Computed values

LiCrAsO (Pmma); HSE06 hybrid DFT; calculated band-gap energy 0.00 eV